[r²SCAN] La5Sc4Sn4 [I4/m]: mean Bader charge (La) = 1.11 e, mean Bader charge (Sc) = 1.02 e, mean Bader charge (Sn) = -2.23 e
[r²SCAN] CaZrTiIr2 [I-4m2, tetragonal]: mean Bader charge (Ca) = 1.41 e, mean Bader charge (Zr) = 1.48 e, mean Bader charge (Ti) = 1.35 e, mean Bader charge (Ir) = -2.12 e